{"formula": "Cu2Sb", "sg": "P4/nmm", "case": "neutral N interstitial, 24-atom cell, Sb-rich", "xc": "PBE", "energy of formation [eV]": 2.67}
{"formula": "Na2Mn2CS", "sg": "P4mm, no. 99", "case": "neutral Mn self-interstitial (Mn_i), 24-atom supercell, elemental reference states", "xc": "SevenNet-l3i5 (machine-learned potential)", "remark": "doubtful: it relaxed to a cell whose proportions differ from the given one's by over 8%", "energy of formation [eV]": 0.78}
{"formula": "CdHgTe2", "sg": "P3m1, no. 156", "case": "neutral Cd vacancy defect (Vac_Cd), 36-atom supercell, elemental reference states", "xc": "PBE", "remark": "doubtful: it includes the strain energy of another functional's geometry", "energy of formation [eV]": 1.57}
{"formula": "InGaO3", "sg": "R3c", "case": "neutral Ga vacancy, 40-atom cell, from the pure elements", "xc": "SevenNet-l3i5 (machine-learned potential)", "energy of formation [eV]": 8.32}
{"formula": "In4TeSe2S", "sg": "P3m1", "case": "neutral Te-on-Se antisite (site 1 of 2), 32-atom cell, from the pure elements", "xc": "PBE+D3(BJ)", "energy of formation [eV]": 0.48}
{"formula": "InAlSb2", "sg": "I-42d", "case": "neutral Al-on-Sb antisite, 32-atom cell, from the pure elements", "xc": "PET-OMAD-S+D3(BJ) (machine-learned potential)", "energy of formation [eV]": 2.17}
{"formula": "epsilon-Fe3N", "case": "neutral N self-interstitial (N_i), 24-atom cell, Fe-rich growth conditions", "xc": "MACE-MPA-0 (machine-learned potential)", "energy of formation [eV]": 0.30}
{"formula": "MgZnAl4O8", "sg": "Cm", "case": "neutral O vacancy (site 1 of 8), 28-atom cell, from the pure elements", "xc": "PBEsol", "remark": "doubtful: it includes the strain energy of another functional's geometry", "energy of formation [eV]": 6.28}
{"formula": "spinel Sn3N4", "sg": "Fd-3m, no. 227", "case": "neutral N self-interstitial (N_i), 28-atom cell, Sn-rich growth conditions", "xc": "PBE", "remark": "doubtful: it includes the strain energy of another functional's geometry", "energy of formation [eV]": 3.55}
{"formula": "Mg2CdZnO4", "sg": "P3m1", "case": "neutral Zn interstitial, 32-atom cell, from the pure elements", "xc": "PBEsol", "energy of formation [eV]": 1.98}
{"formula": "SnGeTe2", "sg": "P4/mmm, no. 123", "case": "neutral Te vacancy defect (Vac_Te) (next to 2 Ge and 4 Sn), 32-atom supercell, elemental reference states", "xc": "RPBE", "remark": "doubtful", "energy of formation [eV]": 1.80}
{"formula": "GeSi2N4", "sg": "P21/m, no. 11", "case": "neutral N vacancy defect (Vac_N) (site 3 of 4), 28-atom supercell, elemental reference states", "xc": "PET-OMat-S+D3(BJ) (machine-learned potential)", "energy of formation [eV]": 4.30}
{"formula": "Sc3BiO6", "sg": "R3, no. 146", "case": "neutral Sc-on-Bi antisite (Sc_Bi), 40-atom supercell, elemental reference states", "xc": "PBE", "remark": "doubtful: it includes the strain energy of another functional's geometry", "energy of formation [eV]": -5.94}
{"formula": "InGaN2", "sg": "P3m1, no. 156", "case": "neutral Ga self-interstitial (Ga_i), 36-atom supercell, elemental reference states", "xc": "PBEsol", "energy of formation [eV]": 5.33}
{"formula": "Hf2ZrSn3N8", "sg": "P1, no. 1", "case": "neutral Sn vacancy defect (Vac_Sn) (site 3 of 3), 28-atom supercell, elemental reference states", "xc": "PBEsol", "remark": "doubtful", "energy of formation [eV]": 7.92}
{"formula": "HfTi4N5", "sg": "C2/m", "case": "neutral N vacancy (next to 6 Ti), 30-atom cell, from the pure elements", "xc": "rev-vdW-DF2", "remark": "doubtful: it includes the strain energy of another functional's geometry", "energy of formation [eV]": 3.36}
{"formula": "Ti5Ge3", "sg": "P63/mcm, no. 193", "case": "neutral O interstitial defect (O_i), 32-atom cell, Ge-rich growth conditions", "xc": "MS2", "remark": "doubtful: it includes the strain energy of another functional's geometry", "energy of formation [eV]": -5.67}
{"formula": "monoclinic NaOH", "case": "neutral O vacancy defect (Vac_O), 24-atom supercell, elemental reference states", "xc": "LDA", "remark": "doubtful: it includes the strain energy of another functional's geometry", "energy of formation [eV]": 4.24}
{"formula": "CaMgZn4As4", "sg": "P-1", "case": "neutral Cu interstitial, 30-atom cell, from the pure elements", "xc": "PBEsol", "energy of formation [eV]": 1.38}
{"formula": "Si2N2O", "sg": "Cmc21", "case": "neutral H interstitial, 40-atom cell, from the pure elements", "xc": "LDA", "remark": "doubtful: it includes the strain energy of another functional's geometry", "energy of formation [eV]": 2.68}
{"formula": "HfTiZr2O8", "sg": "I-42m, no. 121", "case": "neutral O vacancy defect (Vac_O) (3-fold site), 24-atom supercell, elemental reference states", "xc": "MACE-MPA-0 (machine-learned potential)", "energy of formation [eV]": 5.27}
{"formula": "SnSe2", "case": "neutral Sn vacancy defect (Vac_Sn) in a sheet, 36-atom cell, Se-rich growth conditions", "xc": "MACE-MPA-0+D3(BJ) (machine-learned potential)", "energy of formation [eV]": 2.52}
{"formula": "KCaCO3F", "sg": "P-6m2, no. 187", "case": "neutral Ca self-interstitial (Ca_i), 28-atom supercell, elemental reference states", "xc": "r2SCAN+rVV10", "remark": "doubtful: it includes the strain energy of another functional's geometry", "energy of formation [eV]": 1.18}
{"formula": "Pb4C3Ge", "sg": "P-4m2, no. 115", "case": "neutral C vacancy defect (Vac_C) (site 1 of 2), 32-atom supercell, elemental reference states", "xc": "rev-vdW-DF2", "remark": "doubtful: it includes the strain energy of another functional's geometry", "energy of formation [eV]": -3.44}